Calculated properties

Sm2YCdZn4 (space group R-3m) was studied in PET-OMat-S (machine-learned potential), where its E_f equals -0.33 eV atom⁻¹.
GST-225 (Ge2Sb2Te5) (space group P-1) (P-1 order with 61% unlike pairs) was studied in PBEsol, where its E_f equals -0.06 eV atom⁻¹. As measured, Ge2Sb2Te5 (layered tetradymite-like, P-3m1) has a formation enthalpy of -96.16 kJ/mol (298 K, silver-saturated, extrapolated from 455-505 K, EMF of galvanic cells).
Ga2AlN3 (space group P3m1) (P3m1 order with 17% unlike pairs) was studied in PET-OMAD-S+D3(BJ) (machine-learned potential), where its E_f equals -0.97 eV atom⁻¹.
Within PBE, Sr2HfRuO6 (space group I4/m) is found to have an E_f of -2.62 eV atom⁻¹.
Within PBE, Tm6Ni2Sb (space group Immm) is found to have an E_f of -0.46 eV atom⁻¹.
Within SevenNet-l3i5 (machine-learned potential), La2YTiO6 (space group P3m1) is found to have an E_f of -3.16 eV atom⁻¹.
CoNi3Cu8 (space group Pm-3m) was studied in PBEsol, where its E_f equals 0.56 eV atom⁻¹.
Ag2FCl (space group P4/mmm) was studied in PBE+D3(BJ), where its E_f equals -0.68 eV atom⁻¹.
Within PBEsol, NbW3 (space group R-3m) is found to have an E_f of 0.47 eV atom⁻¹.
GaAl2N2As (space group I-4m2) was studied in LDA, where its E_f equals -0.69 eV atom⁻¹.
ScPb2TaO6 (space group P4/mmm) (started as P4/mmm) was studied in r²SCAN, where its E_f equals -2.58 eV atom⁻¹.
YInV2O8 (space group I-4) was studied in RPBE (remark: doubtful: it includes the strain energy of another functional's geometry), where its E_f equals -2.30 eV atom⁻¹.
CsYCdN2 (space group P-4m2) was studied in TPSS (remark: doubtful: it includes the strain energy of another functional's geometry), where its E_f equals -0.34 eV atom⁻¹.
Mg5CdO6 (space group Cm) was studied in PBEsol, where its E_f equals -2.39 eV atom⁻¹.
Within r²SCAN, LaTiPt2 (space group Fm-3m) (remark: not the ground state) is found to have an E_f of -0.72 eV atom⁻¹.
Within PBE+D3(BJ), SrSnNCl (space group R3m) is found to have an E_f of -1.02 eV atom⁻¹.